At the r2SCAN meta-GGA level, FePa2S6 (No. 14) shows an atomic volume of 20.3 Å³ per atom.
According to r2SCAN meta-GGA, ScMgRhIn3 (No. 51) has an atomic volume of 20.6 Å³ per atom.
At the r2SCAN meta-GGA level, Li4GdBiO6 (No. 5) shows an atomic volume of 11.4 Å³ per atom.
According to r2SCAN meta-GGA, MgTi2Rh5B2 (No. 127) has an atomic volume of 12.7 Å³ per atom.